Within DFT-r2SCAN, the In2Ir(010) surface (#70) (top layer half a plane of Ir2In2, then In) is found to have a vertical relaxation of surface iridium (negative towards the centre of the slab) of -0.37 angstrom and a vertical relaxation of surface indium (negative towards the centre of the slab) of 0.11 angstrom.
the TaTiGeC(10-10) surface (#186) (top layer Ge (out of TiTaGe), then TiTa (out of TiTaGe) and 2 C) was studied in DFT-r2SCAN, where its vertical relaxation of surface germanium (negative towards the centre of the slab) equals 0.00 angstrom.
Within DFT-r2SCAN, the (0001) surface of Ga3AlO6 (R-3) (ending in Ga over 3 O and Al) is found to have a vertical relaxation of surface gallium (negative towards the centre of the slab) of -0.66 angstrom.
the Mo3W(001) surface (#123) (top layer half a plane of Mo, then Mo and W) was studied in DFT-r2SCAN, where its vertical relaxation of surface molybdenum (negative towards the centre of the slab) equals -0.28 angstrom.
the Co2V2O11Se2(001) surface (#11) (top layer 2 O, then Se) was studied in r2SCAN+U, where its vertical relaxation of surface oxygen (negative towards the centre of the slab) equals -0.06 angstrom.
Within DFT-r2SCAN, the (0001) surface of Fe2Si (P-3m1) (ending in half a plane of Fe over Si) is found to have a vertical relaxation of surface iron (negative towards the centre of the slab) of -0.13 angstrom.
Within r2SCAN+rVV10, the Bi2Pd2Ba(100) surface (#11) (top layer Pd, then BaPdBi) is found to have a vertical relaxation of surface palladium (negative towards the centre of the slab) of -0.71 angstrom.
the SmKS2(0001) surface (#166) (top layer half a plane of K, then S) was studied in r2SCAN+rVV10, where its vertical relaxation of surface potassium (negative towards the centre of the slab) equals -0.31 angstrom.
Within r2SCAN+rVV10, the monoclinic germanium phosphide(20-1) surface (top layer P, then 2 P) is found to have a vertical relaxation of surface phosphorus (negative towards the centre of the slab) of -0.01 angstrom.
Within DFT-r2SCAN, the ZrMnSr2S5(010) surface (#36) (top layer half a plane of S, then MnS) is found to have a vertical relaxation of surface sulfur (negative towards the centre of the slab) of -0.05 angstrom.
The (01-1) surface of CuSb6O8(SO4)2 (P-1) (ending in O over OS) was studied in r2SCAN+rVV10, where its vertical relaxation of surface oxygen (negative towards the centre of the slab) equals -0.18 angstrom.
Within DFT-r2SCAN, the Nb5Ta(010) surface (#65) (top layer 2 Nb, then TaNb) is found to have a vertical relaxation of surface niobium (negative towards the centre of the slab) of -0.18 angstrom.
The (021) facet of montroydite (mercury oxide) (#62) (top layer O, then 2 Hg) was studied in r2SCAN+rVV10, where its vertical relaxation of surface oxygen (negative towards the centre of the slab) equals -0.13 angstrom.
Within DFT-r2SCAN, the AgBa2Si3(011) surface (#70) (top layer Ag, then Si) is found to have a vertical relaxation of surface silver (negative towards the centre of the slab) of -0.42 angstrom.
Within DFT-r2SCAN, the (111) surface of V2C (Pbcn) (ending in V over V and V) is found to have a vertical relaxation of surface vanadium (negative towards the centre of the slab) of -0.19 angstrom.
Within r2SCAN+rVV10, the AlIn2Sb3(100) surface (#119) (top layer AlIn2Sb3, then AlIn2Sb3) is found to have a vertical relaxation of surface indium (negative towards the centre of the slab) of -0.53 angstrom and a vertical relaxation of surface aluminum (negative towards the centre of the slab) of -0.55 angstrom.